DFT results

| formula | symmetry | system | method | remark | result |
|---|---|---|---|---|---|
| α-quartz SiO2(0001) with 9.7 F per nm², after replacing 0.7 O per nm² by 2 F each | - | 1.44 nm² cell | r²SCAN+rVV10 | - | total number of ruptured back bonds in the cell 0 |
| slab model of the orthorhombic Pca21 ZrO2 (101) surface (free-standing, 8 cation layers) | - | P ∥ c, 1 NH3(ads) per face, 37 Å² cell | one-shot HSE06 on r²SCAN+rVV10 orbitals and geometries | not checked against measurements; includes the effect of the field from its faces' net charge; the bare film is only metastable; it may have no barrier to the lower form; only metastable | [E(slab + n NH3) − E(bare slab) − n E(NH3)]/n -1.412 eV |
| otherwise H-covered Si(110) | - | band of the Si-H stretch of SiH bonded to Ge and two Si (one mode per cell) beside the reacting site before the step Si2H6(g) → Si2H5* + H* (at two bonded surface atoms (bare Ge and bare Ge)), 1.3 nm² cell | rev-vdW-DF2 | not checked against measurements | infrared intensity per cell for polarization perpendicular to the surface 10 km/mol |
| rhombohedral perovskite lanthanum aluminium oxide | - | substitutional nitrogen impurity at the oxygen site adjacent to a substitutional silicon impurity at the aluminum site, ground-state structure at each charge state q | DFT-HSE06 | rough, as the host's stress is far from linear; not checked against measurements | d(ET − EV)/dp, +4/+1 level -37 meV/GPa; d(EC − ET)/dp, +4/+1 level 28 meV/GPa |
| wurtzite gallium mononitride | P6_3mc | substitutional beryllium impurity at the gallium site adjacent to a substitutional iron impurity at the gallium site, charge 0, spin 3, about C1 symmetry, nucleus: Fe with 4 N at 1.96 to 1.98 Å, part of the defect and with the most spin | DFT-HSE06 | a state with opposed spins is lower; not HSE06's ground state | Voronoi spin population of the atom 4.145 electrons; s-projected spin magnetization within the atom's PAW sphere 0.017 electrons; p-orbital spin population in the atom's PAW sphere 0.089 electrons; d-orbital spin population in the atom's PAW sphere 3.944 electrons |
| reaction cyclo[CCCCCHCH]* → CCCHCHCC* on Si/Ti-terminated Ti5Si3(0001) | - | - | rev-vdW-DF2 | not checked against measurements; the program warned about an electronic state | ΔEr (each adsorbed species calculated separately) -0.50 eV |
| amorphous In-Ga-Zn oxide (In:Ga:Zn = 1:2:1) | - | Ga atom (with a share of the trapped electrons; neighbours O at 1.90, 1.92 and 1.93 Å; nearest metal Zn at 2.49 Å; 1.69 Å from the defect) at an O vacancy (charge 0; the missing O was bonded to 2 Ga and 1 Zn; nearest metals Zn at 1.6 Å, Ga at 1.7 Å, Ga at 2.3 Å, Ga at 2.8 Å and Zn at 3.7 Å) | HSE06 on r²SCAN geometries | such values missed their lab check; a learned potential made the glass | ⁷¹Ga quadrupole coupling constant (C_Q) -24.3 MHz; quadrupolar asymmetry parameter ηQ 0.51 |
| amorphous InGaO_x (In/Ga = 1/1) | - | In atom (neighbours O at 2.14, 2.14, 2.15, 2.15 and 2.19 Å; nearest metal Ga at 3.02 Å; 7.16 Å from the defect) at an O vacancy holding one H (charge 0; as H on metal; the missing O was bonded to 1 In and 2 Ga; nearest metals Ga at 1.8 Å, In at 2.1 Å, Ga at 2.8 Å, In at 3.5 Å and Ga at 3.7 Å) | LAK on r²SCAN geometries | not checked against measurements; a learned potential made the glass; it may ionize in a larger cell; the isotropic part lacks core polarization; this form is never the stable one in HSE06 | ¹¹⁵In hyperfine tensor average (Axx + Ayy + Azz)/3 77.0 MHz; ¹¹⁵In hyperfine coupling tensor principal component (smallest in magnitude) 76.0 MHz; principal hyperfine parameter Aii of ¹¹⁵In (second largest in magnitude) 76.0 MHz; principal value of A(¹¹⁵In) with the largest magnitude 80.0 MHz |
| NbAl3 (niobium trialuminide) | I4/mmm | vacancy-assisted rhenium migration, initial configuration Re on Al site plus V(Al), ground-state pair has Re shifted to the Nb site | PBEsol on r²SCAN geometries | not checked against measurements; the host rearranges differently round the pair and the lone vacancy | solute–vacancy binding enthalpy at 0 K (positive when the pair is bound) 0.75 eV |
| TaC (tantalum(IV) carbide) | Fm-3m | free-standing (111) slab, 1.93 nm thick,, 15-atomic-layer slab with two Ta-terminated surfaces | DFT-r2SCAN | - | relaxed interlayer spacing d_1,2 (layers numbered from the top) 1.138 Å; relaxed interlayer spacing d_2,3 (layers numbered from the top) 1.305 Å; relaxed interlayer spacing d_3,4 (layers numbered from the top) 1.320 Å |
| MoP (molybdenum monophosphide) | P-6m2 | vacancy-assisted iridium migration, replacing phosphorus, with a phosphorus-site vacancy as its partner | DFT-r2SCAN | this method missed its lab check; an upper bound | diffusion activation energy at constant vacancy concentration 1.42 eV |
| adsorbed Ir(cyclo-C(CH2CH2)CHCHCHCH) on the (100) facet of iridium | - | - | optB88-vdW//rev-vdW-DF2 | the same calculation in rev-vdW-DF2 missed its lab check; an adsorbate's ring lies on the surface, and has nearly left its metal | formation energy relative to Ir(s), CH4(g) and H2(g) 4.95 eV |
| glassy SnO2 | - | one triplet O2 molecule, at one cell's bottleneck, in a ring of 5 Sn and 5 O atoms, centred 1.66 Å from the nearest atom of the undisturbed glass, closest contact O to O 2.20 Å | PBE0-D3(BJ) on r²SCAN+rVV10 geometries | not checked against measurements; a learned potential made the glass; bonds of the glass change; the search can miss sites where the gas takes an electron or reacts; one of the path's saddles is unconfirmed, so the barrier may be too low | percolation barrier for permeation through the glass, measured from the free gas 3.92 eV; diffusion barrier (highest point on the lowest-barrier path through the glass, relative to the lowest-energy site) 3.93 eV |
| amorphous GaZnO_x (Ga/Zn = 1/5) | - | Zn atom (bonded to 4 O; 3.92 Å from the defect) at an O vacancy holding one H (charge +1; as H on metal; the missing O was bonded to 1 Ga and 3 Zn; nearest metals Zn at 1.9 Å, Ga at 2.0 Å, Zn at 2.0 Å, Zn at 2.4 Å and Zn at 3.1 Å) | DFT-r2SCAN | not checked against measurements; a learned potential made the glass; without the cell's charged background, about 0.2 eV higher per unit of positive charge; with the core hole its sign may differ | initial-state contribution to the Zn 1s binding energy shift from the average over Zn atoms in the defect-free film -0.69 eV; initial-state ΔBE(Zn 1s) vs. the same atom without the defect -0.45 eV |
| bare bixbyite In2O3(111) | - | Br atom (bonded to 2 In of the surface) of reacted HBr (split into Br (on In) and H (on O)), coverage 0.56 per nm² | HSE06 ΔSCF on r²SCAN+rVV10 geometries | not checked against measurements; other products may be lower | Br 3d5/2 binding energy minus that of Br bonded to H in gaseous HBr -3.34 eV |
| diamond(100)-(2×1) surface with H on both atoms of every dimer, one each, following adsorption of 3.0 HCl per nm² | - | A = 1.01 nm² per surface cell | r²SCAN+rVV10 | a rebuilt layer, which a real surface needn't reach; this method missed its lab check on level shifts | vacuum-level shift ΔE_vac from the unmodified surface, with the slab-interior potential as reference 0.73 eV |